DFT results

Within r²SCAN+rVV10, Cl6DyNa3 (No. 14) (remark: 4f levels left out) is found to have an E above hull of 7 meV per atom and a volumetric mass density of 3.04 g cm⁻³. Within r²SCAN, CuLaZn3 (No. 63) is found to have a magnitude of C_Q(Cu) of 22.9 MHz and a position of the highest-frequency peak in the copper NQR spectrum of 11.5 MHz. Within r²SCAN+U+rVV10, KWCl6 (C2/c) is found to have a net spin moment of 0.00 μB/atom. Within r²SCAN, Ge3Ru4Sc (No. 139) is found to have an EFG V_zz (Sc) of -0.32 ×10²¹ V/m², a η of the EFG at Sc of 0.00, a magnitude of C_Q(Sc) of 1.69 MHz, a position of the highest-frequency peak in the scandium NQR spectrum of 0.362 MHz, an EFG V_zz (Ru) of -1.33 ×10²¹ V/m² and a η of the EFG at Ru of 0.48.